Calculated properties

- Si2 W1, (001) surface slab, ~8 Å thick, outermost Si replaced by Ge: r2SCAN meta-GGA work function 4.63 eV
- monoclinic Cd6 S5 Se1 (Cm): GLLB-SC computed VBM–CBM gap 2.18 eV
- GeSnO4 (Cmmm), (100) surface, 6.5 Å film: HSE06@PBE computed VBM–CBM gap 2.51 eV
- YScGaN3 (P3m1), Pb substituting for Ga, 1 in 4: DFT (PBE) (remark: doubtful: it includes the strain energy of another functional's geometry) substitution energy E_sub 3.19 eV